compound & case & theory & remark & result \\
\hline
8-formula-unit CaTiO$_3$ perovskite supercell with 6 Pb substituted for Ca & one quasi-random cell, stress-free, space group Pmm2 & r2SCAN+rVV10 & not checked against measurements; functionals give different forms of the perovskite cell & effective coordination number of Ca 7.8; maximum Ca displacement from the ideal position 0.65 Å; mean titanium–ligand distance 1.899 Å; minimum Ti bond distance d$_{min}$ 1.757 Å; effective coordination number of Ti 4.7; maximum Ti displacement from the ideal position 0.42 Å \\
monoclinic P21/c Hf$_{0.75}$Zr$_{0.25}$O$_2$ with 3.12% cation-site Ca doping and 1.56% of O sites vacant for charge compensation & σ = 0, single SQS configuration, Hf$_{23}$Zr$_8$CaO$_{63}$ & r2SCAN+rVV10 & - & effective coordination number of Ca 5.9; mean Ca bond length 2.268 Å; effective coordination number of Hf 6.7; mean Hf bond length 2.125 Å; effective coordination number of Zr 6.6; mean Zr bond length 2.134 Å \\